Computed values

DFT (r2SCAN) gives a free-standing 0.85 nm diameter [2-1-10] nanowire of Ni2Al3 (P-3m1) (17 atoms per repeat, as Al10Ni7) a mean change in bond length on relaxing from the ideal cut of -1.1 % and a largest distance between nuclei across the wire of 7.7 Å.
DFT (r2SCAN) gives a free-standing [110] nanowire (d = 0.56 nm) of Al3 Hf1 (I4/mmm) (D0₂₂ structure, 8 atoms per repeat, Al6Hf2) (remark: partly reconstructed from the ideal cut; magnetic here, unlike the bulk, perhaps spuriously) a mean change in bond length on relaxing from the ideal cut of -1.4 % and a largest distance between nuclei across the wire of 3.8 Å.
DFT (r2SCAN) gives a free-standing [100] nanowire (d = 0.77 nm) of Pt2 Si1 (I4/mmm) (12 atoms/cell, cell formula Pt8Si4) a mean change in bond length on relaxing from the ideal cut of -2.3 % and a largest distance between nuclei across the wire of 6.3 Å.